First-principles data

compound  space group  theory  transverse sound velocity vt of the polycrystalline aggregate [km/s]  elastic Debye temperature θD [K]
CsTaOBr2Cl2  C2  SevenNet-0 (machine-learned potential)  1.218  128.4
calcium zirconium tin nitride Ca2ZrSnN4  P2/m  HSE12s  4.638  649.7
ordered YAl0.5Ga0.5O3  P21/c  MACE-MPA-0+D3(BJ) (machine-learned potential)  4.178  628.3
AuAlO2  Pna21  DFT-PBEsol  1.855  260.3
Ba-Sr-Zn compound BaSr2Zn  I4/mmm  PET-MAD-S 1.6 (machine-learned potential)  1.636  152.8
ordered Mg0.4Zn0.6Se0.6Te0.2S0.2  Cm  DFT-PBEsol  2.199  254.0
Na2BeGeSeS3  P1  PET-MAD-S 1.6 (machine-learned potential)  2.245  269.4
SnC5Si2  I-4  GFN1-xTB (tight binding)  5.531  847.1
TlIn4I4Br  Immm  DFT-PBEsol  1.107  109.5
Mn3Co4Ge2  P-3m1  DFT-r2SCAN  3.113  449.9
Ta3NbCo4Si4  P-43m  SevenNet-0 (machine-learned potential)  2.218  303.8
Mg3Zn2Se5  C2/m  DFT-PBEsol  2.909  357.1